Simulation summary

rhombohedral Co5Pd in R32 was studied in SevenNet-0 (machine-learned potential), where its bulk modulus equals 178 GPa.